We ran r²SCAN on RuCoIrNiSi8 (P2/m, #10) and found that its average distance from Co to its 8 nearest neighbors is 2.316 Å and its average distance from Ir to its 8 nearest neighbors is 2.445 Å.